Computed values

Q: What does r2SCAN + harmonic transition-state theory give for oxygen atom at a regular site near the amorphous SiO2/amorphous InGaZnO4 interface, structural model 2 (6.4 Å into the amorphous InGaZnO4 from interface 2, total charge +1, reaction: O-H → H on another O, sought towards the channel's middle) (remark: one path at one site in one model; may include a change elsewhere in the stack; the products have a lower arrangement; only H's modes are counted; no tunnelling; not checked against measurements)?
A: The KIE (kH/kD) of the reverse reaction at 125 °C is 3.4 and the KIE (kH/kD) of the reverse reaction at 400 °C is 2.2.

Q: What does r2SCAN + harmonic transition-state theory give for an O vacancy near the interface of amorphous HfO2 on amorphous InGaZnO4 (2.4 Å into the amorphous InGaZnO4 from interface 1, total charge +1, reaction: H in the O vacancy → the vacancy + H on a nearby anion) (remark: one path at one site in one model; the products have a lower arrangement; only H's modes are counted; no tunnelling; not checked against measurements)?
A: The KIE (kH/kD) of the reverse reaction at 125 °C is 4.5 and the KIE (kH/kD) of the reverse reaction at 400 °C is 2.5.